crystal, system, functional, remark, "vacancy formation energy (relative to O2 at 0 K, uncorrected) [eV]"
a shorted capacitor of polar (Pca21) HfO2 (111) between Ru(0001) electrodes, "6 cation planes thick, hcp Ru strained to fit the film, abrupt single-domain model, polarization counted from cubic fluorite, polarized from bottom to top, with one O vacancy just under cation plane 6 from the bottom (by its place in the cubic fluorite), on a site that is fourfold in the bulk, one per 45 Å², neutral cell", LDA on r²SCAN+rVV10 geometries, "not checked against measurements; the vacancy moved to another sort of site, and these values are for that one", 4.43